VP2O7 (P21, #4) | r2SCAN+U | calculated least direct gap 1.11 eV
Na2Si2O5·10H2O (C2, #5) | hybrid DFT (HSE06) | calculated least direct gap 6.44 eV
ZnZrN2 (I41/amd) | hybrid DFT (HSE06) | calculated least direct gap 2.54 eV | calculated band gap with spin-orbit coupling 1.78 eV
K2Cd4MnO4(ClO4)(OH)8 (P1) | hybrid DFT (HSE06) | calculated least direct gap 1.77 eV | calculated band gap with spin-orbit coupling 1.76 eV
SrMg2In2N4 (P-3m1, #164) | DFT (r2SCAN) | calculated least direct gap 0.66 eV
MgNi3CoMnO7 (C2/m, #12) | hybrid DFT (HSE06) | calculated least direct gap 2.90 eV | density 5.66 g/cm³ | energy above competing phases 65 meV/atom
FeSc3O6 (C2/c) | r2SCAN+U | calculated least direct gap 2.80 eV
AgFeO(SeO3) (P-1, #2) | r2SCAN+U+rVV10 | calculated least direct gap 1.79 eV